Simulation summary

* Br4I3Cl [Imm2]: r²SCAN+D3(BJ) average distance between I and its 2 nearest neighbours 2.703 angstrom